Calculations on a regular Si-Si bond with added H and Cl near the interface of Si4O5N2 on Si(001) (depth in Si = 1.0 Å, relative to interface 1) with r2SCAN meta-GGA (remark: one site in one model; the defect moves or rebonds away from this site; this method missed its lab check) yield a Si–H interatomic distance, q = 0 of 1.487 angstrom, a harmonic Si-H bond-stretching frequency, q = 0 of 2180 1/cm, an anharmonic Si–H stretch-mode frequency at charge state 0 of 2113 1/cm, a harmonic ω(Si-D) at charge state 0 of 1569 1/cm and an anharmonic Si-deuterium stretching vibrational frequency in the 0 charge state of 1533 1/cm.

Calculations on V_O with 2 added H near the a-HfO2/a-SiO2 interface (distance from interface 1 into the amorphous SiO2: 0.8 Å) with r2SCAN meta-GGA (remark: one site in one model; this method missed its lab check) yield a Si–H interatomic distance, q = +2 of 1.469 angstrom, a harmonic Si-H bond-stretching frequency, q = +2 of 2299 1/cm, an anharmonic Si–H stretch-mode frequency at charge state +2 of 2238 1/cm, a harmonic ω(Si-D) at charge state +2 of 1654 1/cm and an anharmonic Si-deuterium stretching vibrational frequency in the +2 charge state of 1622 1/cm.

Calculations on N on Si's site with added H near the interface of pseudomorphic Si0.75Ge0.25 on Si(001) (depth in Si = 7.2 Å, relative to interface 1) with r2SCAN meta-GGA (remark: one site in one model; this method missed its lab check) yield a Si–H interatomic distance, q = 0 of 1.471 angstrom, a harmonic Si-H bond-stretching frequency, q = 0 of 2269 1/cm, an anharmonic Si–H stretch-mode frequency at charge state 0 of 2173 1/cm, a harmonic ω(Si-D) at charge state 0 of 1632 1/cm and an anharmonic Si-deuterium stretching vibrational frequency in the 0 charge state of 1584 1/cm.